When the polar Pca2₁ phase of Hf0.5Zr0.5O2 with 12.5 cat.% V and N on 6.25% of anion sites (stress-free, one quasi-random Hf14Zr14V4O60N4 cell, uniform polarization reversal with oxygen crossing the cation planes, through Pbcm) is calculated with PBEsol (remark: the same calculation in r2SCAN+rVV10 missed its lab check; real films switch at far lower fields), the intrinsic coercive field from the maximum slope of the switching path, forward is 18.8 MV/cm and the intrinsic Ec from the steepest slope of the path (backward) is 11.8 MV/cm.